ZrS3, sheet by DFT-PBEsol -> VBM depth below vacuum 5.93 eV
Ag₂Ti₂SiGe (Pmn2₁, #31) by PET-OMat-S (machine-learned potential) -> Hill shear modulus 53.22 GPa, Hill Young's modulus EH 139.0 GPa, Poisson's ratio νH in the Hill approximation 0.306, polycrystalline P-wave velocity 5.237 km s⁻¹, transverse sound velocity vt of the polycrystalline aggregate 2.771 km s⁻¹, Debye temperature ΘD from the average sound velocity 362.5 K
WMo2S3Se3 (Cm), sheet, 2 layers by PBE+D3(BJ) (remark: doubtful) -> VBM depth below vacuum 4.87 eV
TiMoAl₁₀ (R-3, #148) by DFT-r2SCAN -> DOS within ~0.4 eV of EF 0.368 states/eV per atom
GeBi₂Te₄ (R-3m, #166), freestanding sheet, 1L by LAK -> EA 4.02 eV
SnSi₅C₆ (P3m1, #156), N(C) defect (site 1 of 6), 1 in every 18 substituted by DFT-PBE -> substitutional energy 0.11 eV
L10 NiPt (P4/mmm), (110) surface, 9.5 Å film by DFT-PBEsol -> net magnetization 0.53 Bohr magnetons per atom
Sn₃S₄Se₂ (P-3m1, #164) by PBE+D3(BJ) -> cell length a 3.724 Å, lattice parameter c 17.77 Å
CsKAgSbCl₆ (F-43m, #216) by revPBE+D3(BJ) -> ΔEf -1.51 eV/atom
HfZr (P-6m2, #187), Ta(Zr) defect, 1-in-18 doping, with +2% equibiaxial strain parallel to (0001) by DFT-PBE (remark: doubtful: it includes the strain energy of another functional's geometry) -> substitutional energy 0.62 eV
Sc₃Al₂N₅ (R-3m, #166), neutral V(Al) defect, 40-atom simulation cell by AM05 (remark: doubtful: the moment doesn't fit the electron count, so bands are partly filled on this k-mesh) -> total magnetic moment per cell 1.325 μB, largest local magnetic moment (spin contribution) 0.207 μB
Hf₂ZrSe₆ (C2/m, #12), freestanding sheet, 2 monolayers by PBE+D3(BJ) -> VBM depth below vacuum 5.45 eV
CsRb₃WSeO₆ (P3, #143) by DFT (LDA) -> atomic volume 22.0 Å³ per atom
SiGe₃O₈ (Immm, #71) by HSE06@PBE -> theoretical max. energy gap near EF 3.747 eV, theoretical highest occupied to lowest unoccupied eigenvalue gap 3.747 eV
Ni (Fm-3m, #225) by DFT-PBE -> cell length a 3.518 Å, density ρ 8.950 g/cm3, nearest-neighbor distance averaged over all atoms 2.488 Å, smallest interatomic separation 2.488 Å; vs lab value: a = 3.52 Å (fcc, 298 K), density 8.9 g/cm³ (fibre)
alpha-Ga₂O₃ by PBE0@PBE -> theoretical minimum direct energy gap 4.857 eV; vs lab value: smallest direct gap 5.32 eV (corundum)
LaYO₂I₂ (Imma, #74) by DFT (LDA) -> K0 36 GPa
α-Co (P6₃/mmc, #194), Ag(Co) defect, 2.78% Ag doping, -1.2% biaxial strain in the (0001) plane by DFT-PBEsol -> DOS within ~0.4 eV of EF 0.982 states/eV per atom, spin polarization around the Fermi energy -49.71 %, total magnetic moment per cell 55.35 μB, largest local magnetic moment (spin contribution) 1.603 μB
Al₃GaPAs₃ (Pm, #6) by DFT-r2SCAN (remark: doubtful: it includes the strain energy of another functional's geometry) -> ΔEf -0.61 eV/atom
BaNiS₂(1 0 0) surface (P4/nmm, #129), slab thickness = 8.7 Å by DFT-PBEsol -> workfunction 4.00 eV
Pb, (0001)-oriented slab, ca. 15 Å thick, outermost lead exchanged for cadmium by DFT-PBE -> DOS within ~0.2 eV of EF 0.658 states/eV per atom
TaWSSe3 (P3m1), neutral S interstitial, 24-atom cell, from the pure elements by DFT-r2SCAN (remark: doubtful: it includes the strain energy of another functional's geometry) -> formation energy E_f 1.89 eV
CeRuPO (P4/nmm), (100) surface, 8.0 Å film by DFT-PBE -> spin polarization around the Fermi energy 64.89 %, largest local magnetic moment (spin contribution) 0.570 μB
CaMgGe(1 1 0) surface (F-43m, #216), slab thickness = 19.2 Å by DFT-PBE -> theoretical minimum direct energy gap 0.641 eV
Sb2Cl3I3 (P31m), sheet, 1 layer by PBE+D3(BJ) -> nearest-neighbor distance averaged over all atoms 2.818 Å, thickness excluding van der Waals radii 3.307 Å, cell length a 7.168 Å
TiAg (P4/nmm, #129), neutral Cᵢ defect, 32-atom simulation cell by DFT (LDA) -> DOS within ~0.4 eV of EF 0.602 states/eV per atom
Ca₂VN₃(0 0 1) surface (C2/c, #15), slab thickness = 17.2 Å by DFT-PBE (remark: doubtful: it includes the strain energy of another functional's geometry) -> surface energy σ 1.08 J/m2
MgZn₄S₄Se (R3m, #160) by DFT-PBE -> cell length a 3.915 Å, lattice parameter c 48.38 Å, density ρ 3.825 g/cm3, nearest-neighbor distance averaged over all atoms 2.387 Å, smallest interatomic separation 2.358 Å
WSiC₂ (R3m, #160) by DFT-PBE -> DOS within ~0.4 eV of EF 0.415 states/eV per atom
W4S3O5, sheet by DFT-r2SCAN (remark: doubtful) -> VBM depth below vacuum 5.41 eV
ZrWC₂ (R-3m, #166) by DFT-PBEsol -> cell length a 3.169 Å, lattice parameter c 15.57 Å
Co₃Cu(1 1 1) surface (Pm-3m, #221), slab thickness = 6.1 Å by EAM (force field) -> surface energy σ 1.84 J/m2